DFT results

formula & space group & system & functional & relative change in volume ΔV/V$_0$ [%] \\
\hline
delafossite AgAlO2 & R-3m & at 12 GPa & r²SCAN & -5.894 \\
B$_2$AsN & P$\bar{4}$m2 & at 4 GPa & r²SCAN & -1.870 \\